First-principles data

At the TASK level, H_i close to the Ge(111)–GeO₂ boundary (amorphous GeO₂ layer, 2.2 Å away from interface 1, bonded to 1 oxygen atom(s) when the charge is +1 and 1 when it is -1) (remark: one site in one model; a metastable level in HSE06; the H stays a proton, with its electrons on the stack's own atoms; the same calculation in HSE06 missed its lab check) shows a +1/0 CTL with respect to the VBM of Ge of 0.68 eV and a 0/-1 CTL with respect to the VBM of Ge of 0.43 eV.